When amorphous C57H5O10Si28 (mass density 2.458 g cm⁻³) is calculated with r²SCAN+rVV10 (remark: a learned potential made the glass; this method failed its lab check; its conductivities tend to be low), the Allen-Feldman thermal conductivity at 300 K is 1.01 W/(m K) and the thermal diffusivity at 300 K is 0.533 mm²/s. We ran r²SCAN+rVV10 on amorphous Ti0.53Ga0.3Si0.17O1.85 (remark: a learned potential made the glass) and found that its harmonic heat capacity (500 K) is 0.757 J/(g K) and its harmonic heat capacity (600 K) is 0.790 J/(g K). When amorphous As39Si8Ge6Se47 is calculated with HSE06 (remark: a learned potential made the glass), the calculated gap without tail states is 2.192 eV. We ran r²SCAN with HSE06's shift on amorphous In11Se50Te39 (remark: a learned potential made the glass) and found that its refractive index at 1550 nm is 3.937.